Calculated properties

H-terminated Si(111) (one H per top Si atom) with 2.6 H per nm² replaced by Br (1.15 nm² cell) was studied in r2SCAN+rVV10, where its mean Bader charge of added Br bonded to 1 Si equals -0.69 e and its mean bonded Br-Si interatomic distance, added Br attached to 1 Si equals 2.252 angstrom.